B2 RuAl (Pm-3m), neutral Al vacancy, 32-atom cell, Al-rich by r2SCAN => formation enthalpy 4.68 eV